gas-phase reaction cyclo[C(CH2CH3)(SiH3)CHCHCHCH] → cyclo[C(CHCH3)CHCHCHCH] + SiH4 / PBE0-D3(BJ) (remark: the same calculation in ωB97M-V missed its lab check on main-group barriers) / enthalpy of activation at 298 K for a single step 267.2 kJ/mol / activation entropy at 298 K and 1 bar (one step) -2 J/(mol K)
Ge(100) slab with Br surface coverage of 12.5 atoms per square nanometre, built from the bare p(2×2) surface with buckled dimers, periodic surface cell, 1.28 nm² in area / r2SCAN+rVV10 (remark: a rebuilt layer, which a real surface needn't reach) / average Bader charge on added Br atoms coordinated to 1 Ge -0.43 e / mean Br-Ge bond length for added Br bonded to 1 Ge 2.329 Å
initially bare (100) surface of TiN after N→O exchange of 1.4 per nm², reaction N(surface) + H2O(g) + 1/2 H2(g) → O(surface) + NH3(g), periodic surface cell, 0.71 nm² in area / r2SCAN+rVV10 (remark: not checked against measurements) / average reaction energy from zero to this coverage -0.59 eV
Ti vacancy in a stack of monoclinic ZrO2(010) between TiN(001) electrodes with 5.5 more O per nm², electrode site coordinated to 6 N, 4.3 Å in from interface 1, density per area 9.2×10¹³ cm⁻² / DFT (r2SCAN) (remark: one site in one model) / minimum N-N distance across the vacant site 3.00 Å
gaseous MoOCl(OEt), name: chloro(ethoxo)oxomolybdenum / ωB97X-D3(BJ) / minimum Mo–O distance between central atom and ligand 1.655 Å / longest Mo–O distance from the central atom to a ligand 1.868 Å / r(Mo-Cl) 2.289 Å / Cl-Mo-O bond angle (min.) 115 ° / widest angle at molybdenum between Mo–Cl and Mo–O bonds 117 ° / O-Mo-O bond angle 128 °
gaseous OsH3⁻, triplet, anion of: osmium trihydride / ωB97X-D3(BJ) (remark: a ground state's spin is unsure) / charge on the Os atom from Hirshfeld population analysis (HPA) -0.44 e / lowest net atomic charge on H from Hirshfeld population analysis -0.26 e / most positive Hirshfeld charge on a single H atom -0.15 e / Hirshfeld atomic spin population of osmium 1.96 / minimum Hirshfeld spin population on any H atom 0.01 / maximum Hirshfeld atomic spin population for H 0.02
TiN(111) bearing a full monolayer of O on the next N sites, one third of them capped with H, vs. amorphous SiO<sub>2</sub> at 4.1 OH/nm², initial uptake of tricarbonyl(trimethylenemethane)ruthenium after the inhibitor butylphosphonic acid (100 Pa; a full layer wherever it stays), under 10 Pa of precursor / transition-state theory on r2SCAN+rVV10 (no better than guessing on published processes) (remark: this method missed its lab check on sticking probabilities; first steps on ideal surfaces, not a film's selectivity; one patch of a glass that a learned potential made; the limits are for a further step that takes 1 s or no time; the reference surface relaxed to a lower form; the slab has a lower form; this approach missed its lab check on selectivity; uptake on SiO2 may be too high; uptake on oxidised TiN is rough) / lower-bound log₁₀ uptake-rate ratio, oxidised TiN/SiO<sub>2</sub>, at 350 °C 2.4 / upper bound of the log10 uptake-rate ratio of oxidised TiN to SiO<sub>2</sub> at 350 °C 3.9
the gas-phase dissociative ionization e⁻ + SiMe3(OEt) → SiMe2(OEt)⁺ + CH3 + 2 e⁻ / ωB97M-V//ωB97X-D3(BJ) (remark: not checked against measurements) / reaction threshold energy from thermochemistry at 0 K 9.81 eV
the gas-phase ion-pair formation e⁻ + CI4 → CI3⁺ + I⁻ + e⁻ / PBE0-D3(BJ)//ωB97X-D3(BJ) (remark: not checked against measurements) / reaction threshold energy from thermochemistry at 0 K 6.02 eV
coherently strained Zn on Au(111), 1 ML thick / r2SCAN+rVV10 / work function 4.71 eV / minimum first-layer–substrate Au distance 2.76 Å / average Bader charge of the first-layer atoms 0.21 e / unsigned Hirshfeld spin moment per atom in the outermost layer 0.00 μ_B
TiCl<sub>4</sub>/r-SnO<sub>2</sub>(110) (clean), undissociated, 0.78 molecules/nm² / r2SCAN+rVV10 (remark: not checked against measurements; partly dissociated, with a bond stretched by over 18%; depends on the slab's thickness; at best metastable, as a reacted form is lower in r2SCAN+rVV10) / binding energy to the surface (negative if bound) -2.12 eV
dissociative ionization of gas-phase ScFCl<sub>2</sub> by electron impact to give ScFCl⁺ + Cl + 2e⁻ / PBE0-D3(BJ)//ωB97X-D3(BJ) (remark: not checked against measurements) / reaction threshold energy from thermochemistry at 0 K 12.22 eV